We ran vdW-DF-cx on the (010) surface of AgGe2As3 in Cc (12.2 Å film) and found that its CBM depth below vacuum is 4.6 eV.

When the orthorhombic ScAuSnS2Se (010) surface in #63 (14.0 Å film) is calculated with DFT-r2SCAN, the CBM depth below vacuum is 3.9 eV.

We ran r2SCAN+rVV10 on a 2D sheet of trigonal HfSnPtS6 in #149 (1 layer) and found that its CBM depth below vacuum is 4.9 eV.

We ran PBEsol+D3 on the orthorhombic Cd2ZnSe3 (110) surface in #36 (12.3 Å film) and found that its CBM depth below vacuum is 4.4 eV.

When the cubic KSrRhH6 (110) surface in #216 (8.1 Å film) is calculated with DFT-PBEsol, the CBM depth below vacuum is 2.2 eV.

We ran LAK on the monoclinic magnesium tungstate (001) surface (7.4 Å film) and found that its CBM depth below vacuum is 4.0 eV.

When the trigonal BeCdSSe (11-20) surface in #156 (17.1 Å film) is calculated with DFT-r2SCAN, the CBM depth below vacuum is 3.5 eV.

When the monoclinic AuAsTe (001) surface in #12 (13.1 Å film) is calculated with DFT-HSE06 (remark: doubtful), the CBM depth below vacuum is 4.5 eV.